r2SCAN+rVV10 run on ordered InSb0.25As0.75 [P-43m] finished: net spin moment = 0.00 Bohr magnetons per atom
r2SCAN+rVV10 run on WYN2 [P-1] finished: ΔH_f = -1.13 eV per atom